According to r2SCAN+rVV10, Sn2Pt3Te2 (No. 164) has a magnetic moment per atom of 0.00 μB per atom.

At the HSE06 level, LiCaN (Pnma) shows a magnetic moment per atom of 0.00 μB per atom.

At the r2SCAN+rVV10 level, Y2O4 (No. 164) shows a magnetic moment per atom of 0.00 μB per atom.

At the r2SCAN level, GaNaS2 (No. 33) shows a magnetic moment per atom of 0.00 μB per atom.

At the r2SCAN+rVV10 level, ZnYNaSe3 (No. 63) shows a magnetic moment per atom of 0.00 μB per atom.

At the PBEsol level, BeAc2BaO5 (No. 140) shows a magnetic moment per atom of 0.00 μB per atom.

According to r2SCAN+rVV10, TiK2O2F2 (No. 42) has a magnetic moment per atom of 0.00 μB per atom.

According to r2SCAN+rVV10, LaLiCs2I6 (No. 14) has a magnetic moment per atom of 0.00 μB per atom.